| formula | space group | method | Debye characteristic temperature from elastic data [K] |
|---|---|---|---|
| NO5Sc5 | C2/m | DFT-PBEsol | 769.2 |
| O6RaSb2 | P-31m | DFT-PBEsol | 328.4 |
| Al2Pt3ZnZr3 | Amm2 | DFT-PBEsol | 283.5 |
| Ga2IrSr2 | C2/m | DFT-PBEsol | 189.6 |